- a-InGaZnO₄ obtained at a quenching rate of 270 K ps⁻¹, In atom (with a share of the trapped electrons; neighbours O at 2.09, 2.22, 2.27, 2.39 and 2.43 Å; nearest metal In at 2.84 Å; 3.17 Å from the defect) at interstitial H (charge -1; as a hydroxyl; nearest metals Ga at 2.3 Å, Ga at 2.3 Å, Zn at 2.4 Å, Zn at 2.5 Å and In at 3.2 Å): r2SCAN meta-GGA (remark: such values missed their lab check, which had only other elements; a learned potential made the glass; metals trap two of the electrons, and in HSE06 such forms are almost never as stable as charge +1; includes a lasting rearrangement of the glass) quadrupole coupling constant C_Q of ¹¹⁵In -338 MHz, EFG asymmetry parameter η 0.44